DFT results

formula, space group, method, remark, formation energy [eV per atom]
Li2BiIO6, Fm-3m, PBEsol+D3(BJ), doubtful: it includes the strain energy of another functional's geometry, -0.88